DFT results

r²SCAN+rVV10 run on adsorbate-free Cu(111), surface Cu atom (bonded to H and 9 Cu; level with the adsorbate-free surface's top heavy atom; one of 6 alike) beside the adsorbed product of the step SiH3* → SiH2* + H* (earlier: SiH4 dissociates at its bond to H), areal coverage of 1.14 per square nanometer (remark: the product may have lower forms) finished: bonded Cu–H distance = 1.72 Å, smallest bond length d(Cu–Cu) = 2.48 Å, Cu-Cu bond length (max) = 2.55 Å